According to RPBE, the silicon vacancy on the Pd/Si-terminated (0001) face of Pd2Si in the Fe2P structure (ideal cut, lowest-energy termination) (remark: the same calculation in r2SCAN missed its lab check on pure metals' adatoms; the crystal distorts easily, so it may depend on the cell) has a migration energy Em of 0.93 eV and a Q (E_f + Em) for the stoichiometric crystal at 300 °C of 1.59 eV.